Crystal  Space group  Method  L* value  CIELAB a*  CIELAB yellow-blue coordinate b*  C* (CIELAB color)
AuPdY₂  P2₁/m, monoclinic  r²SCAN  76  1  7  7
FIn  P4/nmm, tetragonal  r2SCAN+rVV10  72  -8  -2  8
Ga₂PtY₅  I4/mcm, tetragonal  r²SCAN  78  0.00  13  13
Ca₄Pd₃Si  Pmm2, orthorhombic  r²SCAN  78  -3  6  6
Ge₂Pd₈Sn  Immm, orthorhombic  r²SCAN  82  -1  5  5
Au4InGaSn2  Imma  r²SCAN  93  -1  -2  2
CrTa₄  I4/m, tetragonal  r²SCAN  77  2  -2  3
MnSbV  F4̄3m, cubic  r²SCAN  69  6  -5  8